Calculated properties

Formula & Case & Method & Remark & Result \\
\hline
the reaction Ru(cod)* + O* → Ru* + cyclo[CH(O)CH2CH2CHCHCH2CH2CH]* on Ru(0001) & cod: 1,5-cyclooctadiene & harmonic transition-state theory on optB88-vdW//rev-vdW-DF2 & the same calculation in rev-vdW-DF2 missed its lab check on barriers; the saddle is only one stage's, and another may be higher; the barrier may be too low, as DFT didn't follow the whole path; DFT didn't follow the whole path & log10 of the site-normalized forward rate constant in s⁻¹ at unit coverages, 200 °C -15.0; log10 of the site-normalized forward rate constant in s⁻¹ at unit coverages, 300 °C -10.2; log10 of the site-normalized forward rate constant in s⁻¹ at unit coverages, 400 °C -6.8; log10 of the reverse rate coefficient in s⁻¹ per surface site at 300 °C, for unit coverages of the reacting species -0.1 \\
the reaction MoHBr3* → MoBr3* + H* on Mo(110) & - & harmonic transition-state theory on optB88-vdW//rev-vdW-DF2 & the same calculation in rev-vdW-DF2 missed its lab check on barriers; the path may rise further; only an estimate, as no saddle converged; a reactant or product has no intact minimum; further bonds break past the saddle & log10(k$_f$/s⁻¹) at 200 °C 10.4; log10(k$_f$/s⁻¹) at 300 °C 10.7; log10(k$_f$/s⁻¹) at 400 °C 10.9 \\